Computed values

| Compound | Symmetry | System | Theory | Median mean free path (MFP) of heat-conducting phonons [nm] | Median heat-carrier speed [km s⁻¹] | Median lifetime of the phonons responsible for heat conduction [ps] |
|---|---|---|---|---|---|---|
| BaC2O2N2 | R-3c, No. 167 | at 300 K | r²SCAN | 19 | 2.2 | 6.4 |
| Mn3B4 | Immm | at 600 K | r²SCAN | 69 | 4.8 | 14 |